[PET-OMAD-S (machine-learned potential)] NaMg2InSe3S (Cm, No. 8): shear modulus (Hill average) = 11.10 GPa, Young's modulus (Hill average) = 30.46 GPa, highest zone-centre vibration of the computed cell = 317.2 cm⁻¹, energy of mixing from NaMg2InSe4 and NaMg2InS4 in the I-42m structure = 1.447 meV/atom, Poisson's ratio (Hill average) = 0.373, longitudinal speed of sound in a polycrystal = 3.961 km/s
[PET-MAD-S 1.6 (machine-learned potential)] V4C3 (Cmmm, No. 65): shear modulus (Hill average) = 151.0 GPa, Young's modulus (Hill average) = 372.3 GPa, Poisson's ratio (Hill average) = 0.233, longitudinal speed of sound in a polycrystal = 8.660 km/s, transverse speed of sound in a polycrystal = 5.112 km/s, elastic Debye temperature = 786.9 K
[GAM] BaInO6I (P312, No. 149): shear modulus (Hill average) = 34.17 GPa, Young's modulus (Hill average) = 89.30 GPa, elastic constant C11 = 161.9 GPa, elastic constant C12 = 81.49 GPa, elastic constant C13 = 41.86 GPa
[Stillinger-Weber (force field)] CdHg2Zn2Se5 (Imm2): shear modulus (Hill average) = 24.29 GPa, Young's modulus (Hill average) = 63.87 GPa, Poisson's ratio (Hill average) = 0.315, longitudinal speed of sound in a polycrystal = 3.664 km/s, transverse speed of sound in a polycrystal = 1.905 km/s, elastic Debye temperature = 214.8 K
[PET-OMat-S (machine-learned potential)] V4AlZn5 (P1, No. 1): shear modulus (Hill average) = 24.46 GPa, Young's modulus (Hill average) = 68.53 GPa, Poisson's ratio (Hill average) = 0.401, longitudinal speed of sound in a polycrystal = 4.763 km/s, transverse speed of sound in a polycrystal = 1.937 km/s, elastic Debye temperature = 269.6 K
[PET-MAD-S 1.6 (machine-learned potential)] CaLuGaSi (Amm2, No. 38): shear modulus (Hill average) = 44.37 GPa, Young's modulus (Hill average) = 107.4 GPa, Poisson's ratio (Hill average) = 0.210, longitudinal speed of sound in a polycrystal = 4.587 km/s, transverse speed of sound in a polycrystal = 2.779 km/s, elastic Debye temperature = 323.4 K
[MACE-MPA-0 (machine-learned potential)] RbK4CuO2Se (P4/mmm, No. 123): shear modulus (Hill average) = 10.14 GPa, Young's modulus (Hill average) = 26.41 GPa, elastic constant C11 = 39.04 GPa, elastic constant C12 = 7.38 GPa, elastic constant C13 = 13.40 GPa, elastic constant C33 = 60.07 GPa
[PET-OMat-S (machine-learned potential)] Ti3Ta2NbCu3Ru3 (Cmm2, No. 35): shear modulus (Hill average) = 69.30 GPa, Young's modulus (Hill average) = 184.8 GPa, Poisson's ratio (Hill average) = 0.333, longitudinal speed of sound in a polycrystal = 5.254 km/s, transverse speed of sound in a polycrystal = 2.627 km/s, elastic Debye temperature = 355.4 K
[PET-MAD-S 1.6 (machine-learned potential)] FrYO2 (P6_3/mmc, No. 194): shear modulus (Hill average) = 31.97 GPa, Young's modulus (Hill average) = 85.97 GPa, elastic constant C11 = 180.4 GPa, elastic constant C12 = 62.64 GPa, elastic constant C13 = 37.94 GPa, elastic constant C33 = 191.1 GPa
[SevenNet-l3i5 (machine-learned potential)] In3SnGe2Sb3 (R3, No. 146): shear modulus (Hill average) = 11.42 GPa, Young's modulus (Hill average) = 30.67 GPa, highest zone-centre vibration of the computed cell = 123.2 cm⁻¹, energy of mixing from InSnSb and InGeSb in the P3m1 structure = 5.939 meV/atom, Poisson's ratio (Hill average) = 0.344, longitudinal speed of sound in a polycrystal = 2.754 km/s
[DFT (r2SCAN)] GeSi3 (P-6m2): shear modulus (Hill average) = 66.19 GPa, Young's modulus (Hill average) = 159.9 GPa, elastic constant C11 = 191.0 GPa, elastic constant C12 = 48.78 GPa, elastic constant C13 = 31.30 GPa
[DFT (PBEsol)] PbSi4C5 (R3m): shear modulus (Hill average) = 132.5 GPa, Young's modulus (Hill average) = 321.1 GPa, elastic constant C11 = 385.3 GPa, elastic constant C12 = 93.61 GPa, elastic constant C13 = 65.43 GPa, elastic constant C33 = 456.0 GPa
[DFT (PBEsol)] CrP2 (P-6m2, No. 187): shear modulus (Hill average) = 80.73 GPa, Young's modulus (Hill average) = 205.1 GPa, elastic constant C11 = 189.5 GPa, elastic constant C12 = 90.31 GPa, elastic constant C13 = 99.41 GPa, elastic constant C33 = 496.0 GPa
[MACE-MPA-0 (machine-learned potential)] CsAgCdO2 (C2/m): shear modulus (Hill average) = 5.91 GPa, Young's modulus (Hill average) = 16.40 GPa, Poisson's ratio (Hill average) = 0.387, longitudinal speed of sound in a polycrystal = 2.399 km/s, transverse speed of sound in a polycrystal = 1.030 km/s, elastic Debye temperature = 121.9 K
[PET-OMAD-S (machine-learned potential)] PdAuAgCu (P4mm, No. 99): shear modulus (Hill average) = 42.37 GPa, Young's modulus (Hill average) = 116.3 GPa, elastic constant C11 = 206.7 GPa, elastic constant C12 = 108.1 GPa, elastic constant C13 = 141.3 GPa, elastic constant C33 = 167.8 GPa
[PET-OMat-S (machine-learned potential)] SnSiC (Imm2): shear modulus (Hill average) = 47.84 GPa, Young's modulus (Hill average) = 123.8 GPa, Poisson's ratio (Hill average) = 0.294, Vickers hardness (empirical estimate) = 7.224 GPa, longitudinal speed of sound in a polycrystal = 5.707 km/s, transverse speed of sound in a polycrystal = 3.085 km/s
[PET-OMat-S (machine-learned potential)] Cs2PbBr4 (C2/m, No. 12): shear modulus (Hill average) = 5.76 GPa, Young's modulus (Hill average) = 14.60 GPa, Poisson's ratio (Hill average) = 0.268, longitudinal speed of sound in a polycrystal = 2.025 km/s, transverse speed of sound in a polycrystal = 1.140 km/s, elastic Debye temperature = 108.2 K
[hybrid DFT (HSE06)] CaAlLaAg (P4mm): shear modulus (Hill average) = 23.59 GPa, Young's modulus (Hill average) = 59.71 GPa, elastic constant C11 = 64.14 GPa, elastic constant C12 = 26.78 GPa, elastic constant C13 = 35.15 GPa, elastic constant C33 = 59.32 GPa
[SevenNet-l3i5 (machine-learned potential)] K2CaPbO4 (P2/m): shear modulus (Hill average) = 37.77 GPa, Young's modulus (Hill average) = 95.05 GPa, Poisson's ratio (Hill average) = 0.258, longitudinal speed of sound in a polycrystal = 4.843 km/s, transverse speed of sound in a polycrystal = 2.765 km/s, elastic Debye temperature = 360.3 K
[PET-MAD-S 1.6 (machine-learned potential)] Zr3TiIn2C2 (P3m1): shear modulus (Hill average) = 76.69 GPa, Young's modulus (Hill average) = 183.7 GPa, elastic constant C11 = 225.5 GPa, elastic constant C12 = 51.90 GPa, elastic constant C13 = 45.01 GPa, elastic constant C33 = 181.3 GPa
[PET-OMAD-S (machine-learned potential)] CaMg2H6 (P4/mmm, No. 123): shear modulus (Hill average) = 23.57 GPa, Young's modulus (Hill average) = 60.00 GPa, elastic constant C11 = 86.31 GPa, elastic constant C12 = 4.99 GPa, elastic constant C13 = 31.01 GPa, elastic constant C33 = 98.28 GPa
[hybrid DFT (HSE06)] SrZn3Si (I4mm, No. 107): shear modulus (Hill average) = 44.36 GPa, Young's modulus (Hill average) = 106.8 GPa, elastic constant C11 = 125.8 GPa, elastic constant C12 = 15.44 GPa, elastic constant C13 = 38.69 GPa, elastic constant C33 = 102.4 GPa
[MACE-MPA-0 (machine-learned potential)] Ga2Al5As4Sb3 (R3m): shear modulus (Hill average) = 27.83 GPa, Young's modulus (Hill average) = 72.48 GPa, elastic constant C11 = 103.6 GPa, elastic constant C12 = 40.63 GPa, elastic constant C13 = 35.96 GPa, elastic constant C33 = 118.0 GPa
[MACE-MPA-0 (machine-learned potential)] LaRh2Pt3 (Cmmm): shear modulus (Hill average) = 72.81 GPa, Young's modulus (Hill average) = 192.6 GPa, Poisson's ratio (Hill average) = 0.322, longitudinal speed of sound in a polycrystal = 4.488 km/s, transverse speed of sound in a polycrystal = 2.298 km/s, elastic Debye temperature = 288.9 K
[Stillinger-Weber (force field)] CdHg5S2Te4 (P3m1, No. 156): shear modulus (Hill average) = 17.21 GPa, Young's modulus (Hill average) = 46.22 GPa, elastic constant C11 = 74.09 GPa, elastic constant C12 = 38.13 GPa, elastic constant C13 = 34.77 GPa, elastic constant C33 = 77.09 GPa
[PET-OMAD-S (machine-learned potential)] Hg2Zn2Se3S (C2, No. 5): shear modulus (Hill average) = 20.97 GPa, Young's modulus (Hill average) = 56.19 GPa, highest zone-centre vibration of the computed cell = 298.8 cm⁻¹, energy of mixing from HgZnS2 and HgZnSe2 in the I-42d structure = 3.087 meV/atom, Poisson's ratio (Hill average) = 0.340, longitudinal speed of sound in a polycrystal = 3.560 km/s
[PET-OMAD-S (machine-learned potential)] Sc2TeS2 (Cc, No. 9): shear modulus (Hill average) = 37.41 GPa, Young's modulus (Hill average) = 90.77 GPa, highest zone-centre vibration of the computed cell = 327.9 cm⁻¹, energy of mixing from Sc2S3 and Sc2Te3 in the C2/c structure = 53.18 meV/atom, Poisson's ratio (Hill average) = 0.213, longitudinal speed of sound in a polycrystal = 4.971 km/s
[PET-OMAD-S (machine-learned potential)] IrBiS (Pca2_1, No. 29): shear modulus (Hill average) = 80.37 GPa, Young's modulus (Hill average) = 202.6 GPa, Poisson's ratio (Hill average) = 0.260, longitudinal speed of sound in a polycrystal = 4.466 km/s, transverse speed of sound in a polycrystal = 2.542 km/s, elastic Debye temperature = 313.7 K
[SevenNet-l3i5 (machine-learned potential)] Zn4SSeTe2 (P3m1, No. 156): shear modulus (Hill average) = 18.32 GPa, Young's modulus (Hill average) = 48.94 GPa, elastic constant C11 = 72.09 GPa, elastic constant C12 = 41.07 GPa, elastic constant C13 = 31.86 GPa, elastic constant C33 = 93.64 GPa
[DFT (PBEsol)] Cs3KRb2Au3I3 (Cm, No. 8): shear modulus (Hill average) = 4.76 GPa, Young's modulus (Hill average) = 12.40 GPa, Poisson's ratio (Hill average) = 0.302, longitudinal speed of sound in a polycrystal = 1.889 km/s, transverse speed of sound in a polycrystal = 1.006 km/s
[EAM (force field)] Zr4Ta4AgAu3 (I4mm, No. 107) (remark: doubtful: it relaxed to a cell whose proportions differ from the given one's by over 8%): shear modulus (Hill average) = 39.24 GPa, Young's modulus (Hill average) = 107.7 GPa, highest zone-centre vibration of the computed cell = 177.7 cm⁻¹, energy of mixing from ZrTaAg and ZrTaAu in the P4/nmm structure = -4.585 meV/atom, Poisson's ratio (Hill average) = 0.372, longitudinal speed of sound in a polycrystal = 3.924 km/s
[PET-OMat-S (machine-learned potential)] Mo6Mn4CoPd (I4/mmm, No. 139): shear modulus (Hill average) = 73.28 GPa, Young's modulus (Hill average) = 199.2 GPa, elastic constant C11 = 287.9 GPa, elastic constant C12 = 209.3 GPa, elastic constant C13 = 196.8 GPa, elastic constant C33 = 351.8 GPa